- Ir2ZrCa (#123), -3% biaxial strain in the (001) plane: SOGGA theoretical band gap 0.00 eV
- CuCdSb2 (#38): PET-OMat-S (machine-learned potential) (remark: without LO-TO splitting) highest zone-center phonon frequency 166 cm-1